{"formula": "Al5Sb3Te3", "sg": "Pmm2", "xc": "PET-MAD-S 1.6 (machine-learned potential)", "K0 [GPa]": 37}
{"formula": "wolframite-type GaTaO4", "sg": "P2/c", "case": "-0.5% uniaxial strain along [100]", "xc": "PBEsol", "remark": "without LO-TO splitting", "top zone-centre optical mode [cm^-1]": 823}
{"formula": "GeSiC2", "sg": "P-4m2", "case": "-1.2% biaxial strain in the (001) plane", "xc": "r2SCAN", "frequency of the lowest Γ-point optical mode (negative values denote imaginary frequencies) [cm^-1]": 290.1, "average lattice thermal conductivity at 300 K [W/(m K)]": 247.2, "κph(300 K) perpendicular to the c axis [W/(m K)]": 266.2, "κph ∥ c at 300 K [W/(m K)]": 208.9, "κl,avg (300 K, no isotope scattering) [W/(m K)]": 386.4}
{"formula": "Mg2ZnO3", "sg": "P-6m2", "case": "+2% biaxial strain in the (0001) plane, other dimensions held", "xc": "PBEsol", "E(ε) − E(0) [meV per atom]": 7.920, "mean in-plane stress (negative in compression) [GPa]": 5.691}